| Compound | Symmetry | Method | Result |
|---|---|---|---|
| Ti4GeSi7 | P-1, no. 2 | r2SCAN meta-GGA | germanium electric field gradient (V_zz) 11.6 ×10²¹ V/m²; asymmetry parameter of the electric field gradient at Ge 0.31; magnitude of the Ge quadrupole coupling constant 54.9 MHz; highest-frequency Ge NQR line 9.09 MHz |
| Nb2Gd4Na2K2O13 | C2/c, no. 15 | r2SCAN meta-GGA | potassium electric field gradient (V_zz) 1.34 ×10²¹ V/m²; asymmetry parameter of the electric field gradient at K 0.79; magnitude of the K quadrupole coupling constant 1.95 MHz; highest-frequency K NQR line 1.07 MHz; sodium electric field gradient (V_zz) 0.70 ×10²¹ V/m²; asymmetry parameter of the electric field gradient at Na 0.25 |